| Crystal | Symmetry | Theory | Reflectance trough wavelength [nm] | dip reflectivity R_dip [%] |
|---|---|---|---|---|
| La3Pt2 | R-3 | r2SCAN | 410 | 33 |
| BaSrIrGe | R3m | r2SCAN+rVV10 | 620 | 41 |
| Ni5InAl4 | P4/mmm | r2SCAN | 630 | 33 |
| G-phase Hf6Ni16Si7 | - | r2SCAN | 720 | 46 |
| TiIr | Pm-3m | r2SCAN | 700 | 41 |
| Ba5Al5Ge | P-6m2 | r2SCAN | 510 | 46 |
| BaAu3Ga | P4/nmm | r2SCAN | 580 | 42 |
| V4MnRu | P4/mmm | r2SCAN | 490 | 58 |
| Ru4Rh4Pt | I4/mmm | r2SCAN | 390 | 75 |
| Ba2SrCaPt | P4/mmm | r2SCAN | 450 | 23 |
| Ba2Ga3Al | Fmmm | r2SCAN | 610 | 23 |
| Y2AgO4 | I4/mmm | r2SCAN | 550 | 5 |
| BaAg6In4 | P-6 | r2SCAN | 540 | 59 |
| BaCu2Se3 | P2_1/m | r2SCAN | 410 | 19 |
| Sr4Ge2Bi5 | P2/m | r2SCAN+rVV10 | 720 | 47 |
| SrRhPtSi2 | I-4m2 | r2SCAN | 420 | 38 |
| VRhZn | P4/nmm | r2SCAN | 420 | 57 |
| Fe2MnGa | F-43m | r2SCAN | 630 | 48 |
| Mg2RhIn | P63/mmc | r2SCAN | 400 | 40 |
| Y4IrAl | F-43m | r2SCAN | 650 | 44 |
| antiperovskite Lu3AlC | Pm-3m | r2SCAN | 660 | 41 |
| Sc3SiC | Pm-3m | r2SCAN | 420 | 39 |
| Y5GeSe5 | C2/m | r2SCAN+rVV10 | 520 | 22 |
| La3Ru2Pd2Ge4 | Immm | r2SCAN | 450 | 40 |